According to HSE06, Sb on La's site in hexagonal La2O3 in P-3m1 (net spin 1 μB at charge -1 and 0 μB at charge -2, in a metastable form at charge -1) (remark: one charge is never the lowest (negative U); the host also self-traps holes; such values missed their lab check) has a full width at half maximum of the emission band at 0 K for hole capture at charge -2 of 0.42 eV.

At the HISS level, Cd_Ge in rutile GeO2 (total magnetic moment 1 μB for q = -1 and 0 μB for q = -2) (remark: such values missed their lab check) shows an emission FWHM at 0 K for electron capture in charge state -1 of 0.62 eV and a full width at half maximum of the emission band at 0 K for hole capture at charge -2 of 0.56 eV.

According to r2SCAN, the (N_i–Ge_Si) defect complex in diamond cubic Si (N↑ − N↓ equivalent to 1 μB at q = 0 and 0 μB at q = -1, higher-lying local minimum at q = 0) (remark: such values missed their lab check) has an emission FWHM at 0 K for electron capture in charge state 0 of 0.09 eV.

At the DD-r2SCAN level, B_i in C in Fd-3m (N↑ − N↓ equivalent to 0 μB at q = +1 and 1 μB at q = 0, higher-lying local minimum at q = +1) (remark: such values missed their lab check) shows an emission FWHM at 0 K for electron capture in charge state +1 of 0.25 eV and a full width at half maximum of the emission band at 0 K for hole capture at charge 0 of 0.25 eV.